Calculated properties

r2SCAN gives BiInCu3Ni in P3m1 a cell volume per atom of 16.8 Å³/atom. LDA gives PdCu2Te6 in P-31m (+0.5% biaxial strain in the (0001) plane) a density of states within about 0.2 eV of the Fermi energy of 0.540 states/eV per atom. SCAN0 predicts that KGeVCl6 in C2 (parallel spin alignment) has a calculated energy gap of 2.96 eV. HSE06 predicts that Hg2Au2La in I4/mmm has a lowest q = 0 optical phonon frequency ν_opt (minus sign if imaginary) of 43.69 cm⁻¹. HSE06 gives Al8Pd7Ni in Cm (remark: doubtful: it includes the strain energy of another functional's geometry) a heat of formation of -0.82 eV/atom. PBEsol gives BaTeBr in Immm a heat of formation of -1.77 eV/atom. r²SCAN+D3(BJ) predicts that SO2 in Aea2 (at 2 GPa) has an electron effective mass of 1.91 m_0. HSE06+D3 gives C10H2I2O2S2 in C2/c a calculated lowest direct band-gap energy E_dir of 1.686 eV and a reciprocal of the direction-averaged inverse hole effective mass of 2.159 m_0. HSE06 predicts that Ru5Nb3Ti2 in P4/mmm has a calculated energy gap of 0.00 eV. LDA predicts that Cu7Cd in Fm-3m has a density of states within about 0.2 eV of the Fermi energy of 0.314 states/eV per atom. MACE-MPA-0 (machine-learned potential) predicts that kotulskite (PdTe) in P63/mmc has a modulus of rigidity (Hill average) of 15.78 GPa, a VRH Young's modulus of 44.67 GPa, a C11 of 114.2 GPa, a C12 of 85.68 GPa, a C13 of 71.32 GPa and a C33 of 108.3 GPa. HSE06+D3(BJ) predicts that C6H22Br4N2Sn in P-1 (at 1 GPa) has an electron effective mass of 0.92 m_0. PBEsol predicts that Zr4TaC5 in I4/m has an incompressibility of 258 GPa. r²SCAN+D3(BJ) gives YInAl2O6 in Cm (remark: doubtful: it includes the strain energy of another functional's geometry) a heat of formation of -2.95 eV/atom. PET-MAD-S 1.6 (machine-learned potential) gives CsBrF2 in P63/mmc (using the CsIF2 cell parameters) an incompressibility of 12 GPa. r2SCAN gives Ag5CrP in P4/mmm (using the CrPd5P cell parameters) a density of states within about 0.2 eV of the Fermi energy of 0.373 states/eV per atom, a spin polarization near E_F of 16.97 % and a largest single-site spin moment (m_max) of 3.634 μ_B.